First-principles data

compound, symmetry, theory, heat of formation [eV per atom]
AmCrTeO6, #163, r2SCAN+U, -2.22
Ag3Ni5, #65, r²SCAN, 0.32
Sc8C3NS4, #166, r²SCAN, -1.71
FeMnTaHf, #99, r²SCAN, -0.09